Simulation summary

Formula, System, Functional, Remark, Zinc-67 isotropic hyperfine constant [MHz], Principal ⁶⁷Zn hyperfine coupling constant of smallest magnitude [MHz], Intermediate-magnitude principal value of the ⁶⁷Zn hyperfine tensor [MHz], Largest-magnitude ⁶⁷Zn A-tensor principal component [MHz]
low-density a-InGaZnO₄ (ρ = 5.53 g/cm³), "Zn atom (neighbours O at 1.99, 2.00, 2.09, 2.11 and 2.11 Å; nearest metal Zn at 3.01 Å; 6.3 Å from the defect) at an O vacancy (charge +1; the missing O was bonded to 3 In and 1 Ga; nearest metals Ga at 2.2 Å, In at 2.3 Å, In at 2.4 Å, In at 2.8 Å and In at 3.0 Å)", HSE06 on r2SCAN geometries, not checked against measurements; a learned potential made the glass; the isotropic part lacks core polarization; this form is never the stable one in HSE06, 7.2, 5.6, 6.7, 9.4
"gallium zinc oxide (amorphous, 1 Ga per 5 Zn)", "Zn atom (neighbours O at 2.01, 2.07 and 2.11 Å; H at 1.70 Å; nearest metal Zn at 2.61 Å; 1.7 Å from the defect) at an O vacancy holding one H (charge 0; as H on metal; the missing O was bonded to 4 Zn; nearest metals Zn at 1.7 Å, Zn at 2.1 Å, Zn at 2.2 Å, Zn at 2.7 Å and Ga at 3.2 Å)", HSE06 on r2SCAN geometries, not checked against measurements; a learned potential made the glass; it may ionize in a larger cell; the isotropic part lacks core polarization; this form is never the stable one in HSE06, 122, 115, 117, 134
amorphous Ga-Zn oxide (Ga:Zn = 1:1), "Zn atom (neighbours O at 1.91, 1.91 and 1.93 Å; nearest metal Zn at 2.91 Å; 2.23 Å from the defect) at an O vacancy (charge +1; the missing O was bonded to 2 Ga and 1 Zn; nearest metals Ga at 1.8 Å, Zn at 2.2 Å, Ga at 2.9 Å, Zn at 2.9 Å and Ga at 3.2 Å)", r²SCAN, not checked against measurements; a learned potential made the glass; the isotropic part lacks core polarization; this form is never the stable one in HSE06, 32.1, 27.2, 31.2, 38.0
amorphous oxide with a metal composition of In:Ga:Zn = 1:3:6, "Zn atom (neighbours O at 1.92, 1.95 and 2.00 Å; nearest metal Zn at 2.93 Å; 1.85 Å from the defect) at an O vacancy (charge +1; the missing O was bonded to 1 Ga and 3 Zn; nearest metals Ga at 1.8 Å, Zn at 1.9 Å, Zn at 2.1 Å, Zn at 2.6 Å and Zn at 3.3 Å)", r²SCAN, not checked against measurements; a learned potential made the glass; the isotropic part lacks core polarization; this form is never the stable one in HSE06, 136, 127, 130, 151